compound; space group; functional; remark; E_form [eV/atom]
Ge2PtSe2Te2; C2/m; r2SCAN+rVV10; -; -0.29
Mo2RhPt; Cmmm; rev-vdW-DF2; -; -0.25
MgYAu2; Amm2; WC; doubtful: it relaxed to a cell whose proportions differ from the given one's by over 8%; -0.68
MgLaNi2Sb2; P-3m1; r2SCAN; -; -0.70